DFT results

Q: What does rev-vdW-DF2 give for Rh_Al in CoAl(110) (top surface layer, Al/Co-terminated)?
A: The height of the rhodium atom over the uppermost atoms of the pristine surface is -0.06 angstrom, the off-center displacement of Rh is 0.06 angstrom, the nearest-neighbor Rh–Co distance is 2.48 angstrom, the nearest-neighbor Rh–Al distance is 2.75 angstrom, the atoms-in-molecules (AIM) charge of rhodium is -0.64 e and the maximum host-atom displacement is 0.09 angstrom.